Q: What does r²SCAN give for RuSbAs (P21/c)?
A: The net magnetic moment μ is 0.00 Bohr magnetons per atom.

Task: estimate the r2SCAN+rVV10 result for magnesium thioaluminate (MgAl₂S₄) (P-3m1).
Answer: ΔE_f -1.38 eV atom⁻¹

Q: What does r²SCAN give for CHfO₂Sc₂ (P6₃/mmc)?
A: The incompressibility is 193 GPa.

Q: What does r2SCAN+rVV10 give for AlCuMg₂Te₄ (Pc)?
A: The volume is 30.1 Å3/atom.

Task: estimate the the study of adsorption in HSE06 (starting from r2SCAN's structures) result for a FeGa₃O₆(100) slab (P2₁/m) (slab: large).
Answer: OOH adsorption energy (HSE06) 4.53 eV, H₂O adsorption energy (HSE06) -0.50 eV and ΔE_ad(OOH) − ΔE_ad(H₂O) from hybrid DFT (HSE06) 5.03 eV

Task: estimate the r²SCAN result for a neutral vacant copper site (Va_Cu) in CuNbS₃ (Pnma).
Answer: vacancy-induced change in total magnetic moment 0.00 μB

Q: What does r²SCAN give for HfZr3CN3 (Pm-3m)?
A: The D_calc is 8.62 g/cm^3, the formation energy with respect to competing phases is 30 meV/atom, the cohesive energy per atom is 7.40 eV atom⁻¹ and the density of states at the Fermi level is 0.29 per eV per atom.

Q: What does r²SCAN give for a CaCu5-type Cu₅Y(10-10) slab (slab: large)?
A: The r²SCAN ΔE_ads(H) is -0.88 eV, the r²SCAN ΔE_ads(S) is -3.23 eV and the r2SCAN adsorption energy of H relative to that of S is 2.35 eV.

Task: estimate the r²SCAN result for Y3Zr4O12F (R3).
Answer: self-trapping energy for holes 0.76 eV and self-trapped hole (STH) level above E_v 1.95 eV

Q: What does r²SCAN give for GeO₁₈Ta₂Zr₆ (C2/c)?
A: The incompressibility is 170 GPa.

Q: What does r2SCAN+rVV10 give for Ge₄Si₃Sn (I-42m)?
A: The volume is 22.7 Å3/atom.

Q: What does r2SCAN+rVV10 give for Mg₂P₂Se₆ (R-3)?
A: The shear modulus is 18 GPa and the Young's modulus is 45 GPa.